Computed values

We ran BEEF-vdW on rescaled rev-vdW-DF2 geometries on subsurface interstitial H under the Ru(10-11) surface (the most weakly bound atom of an adsorbed layer of 10.6 H atoms/nm² (7 per cell), with the others left on the surface, most stable site up to 2.15 Å deep) (remark: the same calculation in rev-vdW-DF2 missed its lab check on pure metals) and found that its energy relative to adsorbed H is 0.98 eV.

When subsurface interstitial H under the stepped Rh(211) surface (the most weakly bound atom of an adsorbed layer of 9.9 H atoms/nm² (7 per cell), with the others left on the surface, most stable site 2.15 to 4.3 Å deep) is calculated with r2SCAN+rVV10 on rescaled rev-vdW-DF2 geometries (remark: the same calculation in rev-vdW-DF2 missed its lab check on pure metals; the slab may have a lower magnetic state), the energy relative to adsorbed H is 0.75 eV.